First-principles data

crystal & symmetry & case & theory & remark & surface energy [J/m2] \\
\hline
chalcopyrite CuGaSe2(110) surface & I-42d & 4.0 Å thick film & LDA+U & doubtful: it includes the strain energy of another functional's geometry & 0.50 \\
WRuNiSi3(11-20) surface & R3m & 7.8 Å thick film & r²SCAN+rVV10 & doubtful: it includes the strain energy of another functional's geometry & 2.09 \\
CrPt5(010) surface & Cmmm & 5.8 Å thick film & GGA-PBEsol & - & 1.99 \\
HfNi2Te3 & C2/m & (110) surface, 11.2 Å film & HSE12 & doubtful: it includes the strain energy of another functional's geometry & 0.32 \\
WSb2S(110) surface & C2/m & 9.4 Å thick film & r2SCAN meta-GGA & - & 0.90 \\
MgSi2O5(001) surface & Cmcm & 9.6 Å thick film & SevenNet-l3i5+D3(BJ) (machine-learned potential) & - & 1.07 \\
TiNiAg(110) surface & I4mm & 8.9 Å thick film & HSE06 hybrid DFT & doubtful: it includes the strain energy of another functional's geometry & 1.69 \\
Ni2GaS3(010) surface & Cc & 16.2 Å thick film & GGA-PBEsol & - & 0.60 \\